Q: What does HSE06 hybrid DFT give for triclinic Al5InAs2P4 (space group P1) (remark: doubtful: it includes the strain energy of another functional's geometry)?
A: The energy of mixing ΔE_mix (reference states: Al5InP6 and Al5InAs6, both in space group Cm) is 3.735 meV/atom.